[r2SCAN-D4//ωB97X-D3(BJ)] gas-phase DEA channel Mo(CO)3(PF3) + e⁻ → Mo(CO)2(PF3)⁻ + CO (remark: not checked against measurements): thermochemical reaction threshold ΔE(0 K) = 0.25 eV
[r2SCAN+rVV10] initially bare Cu(111), after adsorbing 13.7 Cl per nm², 0.66 nm² cell (remark: a rebuilt layer, which a real surface needn't reach): average Bader charge of added Cl bonded to 3 Cu, at least one of which lies more than 0.6 Å above it = -0.55 e, average distance between added Cl and its bonded Cu neighbors (3 in all, at least one more than 0.6 Å above it) = 2.338 angstrom